Calculated properties

Calculations on Cl3 Gd1 I3 K3 in R3, no. 146 with r²SCAN+rVV10 yield an atomic volume of 38.6 Å³ per atom.